Crystal	Space group	System	Theory	Remark	Result
(111)-oriented germanium in which every top surface atom carries one H atom	-	etch step (*Ge)GeH2F + H2O(g) → *GeH + GeH2F(OH)(g) (H2O breaking the last Ge-Ge back bond), A_cell = 1.25 nm²	HSE06-D3(BJ)//r2SCAN+rVV10	not checked against measurements	binding energy of the reactant to the surface (negative if bound) -0.29 eV; reaction energy from separated reactants to separated products 0.44 eV; final-state energy relative to the separated reactants (products still adsorbed) 0.17 eV; desorption energy E_des of the volatile product 0.27 eV
NbN (niobium nitride)	P-6m2	interstitial Ti (Ti_i) diffusion	RPBE on r2SCAN geometries	not checked against measurements; a lower path may be missing	energy barrier for migration parallel to [001] 1.64 eV; upper bound on the migration barrier for three-dimensional diffusion 1.93 eV; solution energy at the highest saddle point, relative to bulk Ti 10.63 eV
splitting of chemisorbed CHC into adsorbed C2 and a hydrogen adatom on Al-terminated NiAl(100)	-	-	r2SCAN+rVV10//rev-vdW-DF2	the same calculation in rev-vdW-DF2 missed its lab check	activation energy (Ea) relative to the adsorbed reactant state 1.19 eV
zincblende gallium arsenide	F-43m	Ir interstitial (Ir_i), charge +2, spin 1/2, about Cs symmetry, nucleus: As with 4 Ga at 2.45 to 2.46 Å, 6.19 Å from the atom with the most spin, mean of 2 alike	r2SCAN on HSE06 geometries	the isotropic part lacks core polarization; in a test radical the isotropic part was over 25% off the all-electron value	⁷⁵As isotropic hyperfine coupling constant a_iso 40.3 MHz; axial hyperfine interaction parameter b for ⁷⁵As (where A∥ = a + 2b) 7.10 MHz
θ-alumina	C2/m	F-Mg pair (FO–MgAl), charge +1, spin 1/2, on the O site with 3 Al at a mean 1.83 Å and the Al site with 6 O at a mean 1.93 Å, about C1 symmetry, nucleus: Al with 4 O at 1.73 to 1.83 Å, 1.83 Å from the atom with the most spin	DD-PBE0 on HSE06 geometries	HSE06, which gave the structure, may spread the hole too far; the isotropic part lacks core polarization	²⁷Al Fermi contact coupling A_iso -23.0 MHz; ²⁷Al dipolar hyperfine coupling b (A∥ = a_iso + 2b) 1.42 MHz
a-GaZnO (Ga:Zn = 1:5)	-	H atom (neighbours Ga at 1.67 Å (which has 3 O), Zn at 1.93 Å (3 O), Zn at 2.12 Å (3 O); nearest O at 2.81 and 2.82 Å) at an O vacancy holding one H (charge +1; as H on metal; the missing O was bonded to 1 Ga and 2 Zn; nearest metals Ga at 1.7 Å, Zn at 1.9 Å, Zn at 2.1 Å, Ga at 3.2 Å and Zn at 3.2 Å)	LAK on r2SCAN geometries	such values missed their lab check, which had only other elements; a learned potential made the glass	²H quadrupole coupling constant C_Q 0.062 MHz; electric field gradient asymmetry parameter 0.39
Si2Cl6 on clean β-Si3N4(0001)	-	adsorbed as the whole molecule, 0.67 per square nanometre	rev-vdW-DF2//r2SCAN+rVV10	not checked against measurements; partly dissociated, with a bond stretched by over 18%; the surface is metastable, as it has a lower form; at best metastable, as a reacted form is lower in r2SCAN+rVV10	ΔE_ads (negative means binding) -3.44 eV
reaction C2H4* → 2 CH2* on Al/Cu-terminated η2-CuAl(001) (axes b < c < a)	-	-	r2SCAN+rVV10//rev-vdW-DF2	not checked against measurements	energy of reaction with all species adsorbed separately 0.51 eV
cubic Y2O3	Ia-3	Zr on Y's site next to interstitial H, charge 0, on the Y site with 6 O at 2.28 Å, atom: Zr with 6 O at 2.07 to 2.15 Å, part of the defect	r2SCAN ΔSCF	such values missed their lab check, which had only other elements	Zr 3d binding energy minus that of zirconium substituting for yttrium in charge state +1 -0.26 eV; Zr 3d initial-state CLS vs. Zr_Y (q = +1) -0.28 eV; final-state contribution to the Zr 3d core-level shift relative to Zr on the Y site in charge state +1 0.02 eV
wurtzite gallium nitride	P6_3mc	Sn-H pair (Sn_Ga–H_i), lowest-energy configuration for each charge state	DFT (r2SCAN)	not checked against measurements	defect relaxation volume for q = 0 9.7 Å3; dE_f/dε for biaxial strain in the (001) plane, tension positive, q = 0 -155 meV/%; strain sensitivity of the defect formation energy under [100] uniaxial tensile stress, signed minimum over orientations (q = 0) -60 meV/%; strain sensitivity of the defect formation energy under [100] uniaxial tensile stress, signed maximum over orientations (q = 0) -48 meV/%
amorphous InGaZnO_x (In/Ga/Zn molar ratio 2/1/3)	-	O atom (bonded to 2 In and 2 Zn; 3.85 Å from the defect) at an O vacancy (charge 0; the missing O was bonded to 3 In; nearest metals In at 1.9 Å, In at 2.0 Å, In at 2.6 Å, Ga at 2.7 Å and Ga at 3.2 Å)	HSE06 on r2SCAN geometries	such values missed their lab check; a learned potential made the glass	oxygen-17 quadrupolar coupling C_Q 1.76 MHz
monoclinic gallium oxide	-	Si interstitial (Si_i), charge state +4, free-carrier scattering neglected, defect concentration 1 × 10²⁰ cm⁻³	HSE06 (partly with r2SCAN force constants) + T-matrix and Boltzmann transport	the same calculation in r2SCAN missed its lab check on dopants that give free carriers; the defect's scattering is probably a little low; rough, as a distortion around the defect is nearly unstable	mean defect-induced phonon scattering rate at 1.5 THz 110 ns⁻¹; mean defect-induced phonon scattering rate at 2 THz 230 ns⁻¹; mean defect-induced phonon scattering rate at 3 THz 310 ns⁻¹; mean defect-induced phonon scattering rate at 4 THz 240 ns⁻¹; mean defect-induced phonon scattering rate at 6 THz 230 ns⁻¹
amorphous InGaZnO_x (In/Ga/Zn molar ratio 3/2/1)	-	In atom (neighbours O at 2.10, 2.11, 2.22, 2.35, 2.40, 2.45 and 2.62 Å; nearest metal Ga at 3.13 Å), defect-free, melt-quenched sample 4	r2SCAN ΔSCF	not checked against measurements; a learned potential made the glass	In 3d core-level binding energy shift relative to the In average in the defect-free film 0.21 eV
amorphous In-Ga oxide (In:Ga = 2:1)	-	In atom (with a share of the trapped electrons; neighbours O at 2.11, 2.14, 2.29, 2.37 and 2.38 Å; nearest metal In at 2.89 Å; 1.94 Å from the defect) at an O vacancy (charge 0; the missing O was bonded to 3 In; nearest metals In at 1.6 Å, In at 1.9 Å, In at 2.3 Å, In at 3.3 Å and In at 3.5 Å)	LAK ΔSCF on r2SCAN geometries	not checked against measurements; a learned potential made the glass	In 3d core-level binding energy shift relative to the In average in the defect-free film -0.45 eV
Co(CO)3(NO)* → Co(CO)3* + NO* on Co/Si-terminated CoSi2(110)	-	-	optB88-vdW//rev-vdW-DF2	the same calculation in rev-vdW-DF2 missed its lab check; a bond is so stretched that an adsorbate may be little more than its pieces; a ligand is bound by another atom than usual; the saddle has no imaginary mode on a rigid slab; it probably has a faster way to split; the top lies below the separated reactants or products	activation energy (Ea) relative to the adsorbed reactant state -0.01 eV
N_O-F complex near the a-HfO2/a-In2O3 interface	-	z = 0.6 Å into amorphous In2O3, with z = 0 at interface 1	HISS	one site in one model; includes a wider rearrangement of the stack; an unsure charge correction; the defect moves or rebonds away from this site; its depth differs with its charge; not checked against measurements	F binding energy with EF at the valence band edge of a-In2O3 (free-atom reference, positive = bound) 1.78 eV; Eb(F) at EF = midgap of a-In2O3 (vs. free F atom, Eb > 0 means bound) 3.26 eV